compound  space group  functional  computed electronic band gap [eV]
CuAuSe2S2  P2_1/m, no. 11  DFT-r2SCAN  0.2